At the rev-vdW-DF2 level, ZrSeTe in C2/m (+0.8% uniaxial strain along [010]) shows a volume of 27.9 Å³/atom.